{"compound": "ScPt7Si2 (scandium platinum silicide)", "space_group": "I4/mmm", "method": "r2SCAN", "ρ × λ (worst axis) [×10⁻¹⁶ Ω m²]": 27.6}
{"compound": "In2TaNb2S6 (indium tantalum niobium sulfide)", "space_group": "R32", "method": "r2SCAN+rVV10", "volume-specific absorption cross-section σ_abs/V of a small sphere in H₂O (400–700 nm) [μm²/μm³]": 8.8, "volume-specific absorption cross-section σ_abs/V of a small sphere in H₂O (700–1350 nm) [μm²/μm³]": 2.4}
{"compound": "Sr2Ir3 intermetallic", "space_group": "Cmce", "method": "r2SCAN", "reflectance at 450 nm [%]": 52, "reflectance at 550 nm [%]": 52, "reflectance at 633 nm [%]": 53, "reflectance at 650 nm [%]": 53}
{"compound": "Y4AgSe3 (yttrium silver selenide)", "space_group": "Cmmm", "method": "r2SCAN", "imaginary part of the dielectric constant due to interband transitions at 0.5 eV": 37, "imaginary part of the dielectric constant due to interband transitions at 0.75 eV": 27, "imaginary part of the dielectric constant due to interband transitions at 1 eV": 26, "imaginary part of the dielectric constant due to interband transitions at 1.25 eV": 17, "imaginary part of the dielectric constant due to interband transitions at 1.5 eV": 12, "imaginary part of the dielectric constant due to interband transitions at 2 eV": 10}
{"compound": "Y3CuGa3Sn2 intermetallic", "space_group": "P-62m", "method": "r2SCAN", "unscreened intraband plasma energy [eV]": 3.74, "lowest unscreened intraband plasma energy over electric-field directions [eV]": 3.64, "lowest plasmon frequency [eV]": 13.97, "fraction of incident sunlight absorbed by an opaque specimen [%]": 42, "T_lum (film thickness 10 nm) [%]": 15, "width of the photon-energy range with hyperbolic dispersion [eV]": 0.00}
{"compound": "AsCrO6Sn", "space_group": "P4_2nm", "method": "r2SCAN+U shifted to the HSE06 gap", "long-wavelength index of refraction": 2.03, "high-frequency relative permittivity": 4.11, "589 nm refractive index": 2.07, "Δn(λ → ∞)": 0.114, "589 nm birefringence": 0.118, "Abbe's number": 35}
{"compound": "VMo2S4 (vanadium molybdenum sulfide)", "space_group": "C2/m", "method": "HSE06", "conduction-band effective mass [m_e]": 0.94}
{"compound": "Sc5SnS4", "space_group": "I4/m", "method": "r2SCAN", "imaginary part of the dielectric constant due to interband transitions at 0.5 eV": 37, "imaginary part of the dielectric constant due to interband transitions at 0.75 eV": 15, "imaginary part of the dielectric constant due to interband transitions at 1 eV": 6.6, "imaginary part of the dielectric constant due to interband transitions at 1.25 eV": 4.7, "imaginary part of the dielectric constant due to interband transitions at 1.5 eV": 5.0, "imaginary part of the dielectric constant due to interband transitions at 2 eV": 9.8}
{"compound": "ScZrCoZn intermetallic", "space_group": "P4mm", "method": "r2SCAN", "remark": "metallic, and in good metals electrons carry most of the heat", "Pugh's ratio B/G": 1.82, "longitudinal wave speed c_L [km s⁻¹]": 5.35, "transverse wave speed c_T [km s⁻¹]": 3.01, "mean sound speed [km s⁻¹]": 3.35, "θ_Debye [K]": 386, "amorphous limit of the lattice thermal conductivity [W m⁻¹ K⁻¹]": 0.94}
{"compound": "Ba2MgMoO6", "space_group": "Fm-3m", "method": "r2SCAN", "conduction-band effective mass [m_e]": 1.20}
{"compound": "MgCrIr4Ga2 intermetallic", "space_group": "P4/mmm", "method": "r2SCAN", "average Bader volume per Mg atom [Å^3]": 4.6, "average Bader volume per Cr atom [Å^3]": 8.8, "average Bader volume per Ir atom [Å^3]": 19.3, "average Bader volume per Ga atom [Å^3]": 10.2}
{"compound": "C14H18Cl2N6O6", "space_group": "P-1", "method": "HSE06", "computed energy band gap [eV]": 4.38}
{"compound": "PdCu9Au2 intermetallic", "space_group": "P4/mmm", "method": "r2SCAN", "average Bader charge of Pd [e]": -0.40, "average Bader charge of Cu [e]": 0.17, "average Bader charge of Au [e]": -0.58}
{"compound": "Cr2GaC (chromium gallium carbide)", "space_group": "P6_3/mmc", "method": "r2SCAN", "C11 [GPa]": 262, "C12 [GPa]": 92.0, "C13 [GPa]": 73.6, "C33 [GPa]": 283, "C44 [GPa]": 100}
{"compound": "YInSn2", "space_group": "P4/mmm", "method": "r2SCAN", "zz component of the Sn electric-field-gradient tensor in its principal axis system [×10²¹ V/m²]": 17.5, "(V_xx − V_yy)/V_zz at the Sn site": 0.32}
{"compound": "TaRu6Ga5 intermetallic", "space_group": "Cmmm", "method": "r2SCAN", "5d orbital population per Ta atom (occupied states)": 3.6, "DOS-weighted average of E − E_F over occupied Ta 5d states [eV]": -3.25, "4d orbital population per Ru atom (occupied states)": 7.4, "DOS-weighted average of E − E_F over occupied Ru 4d states [eV]": -2.22, "4s orbital population per Ga atom (occupied states)": 1.0, "DOS-weighted average of E − E_F over occupied Ga 4s states [eV]": -7.47}